Computed values

crystal  space group  case  functional  strain energy [meV/atom]  uniaxial stress σ (positive in tension) [GPa]
TiZrHf2O8  P-42m  +1.6% uniaxial strain along [100], other dimensions held  MACE-MPA-0+D3(BJ) (machine-learned potential)  3.347  5.927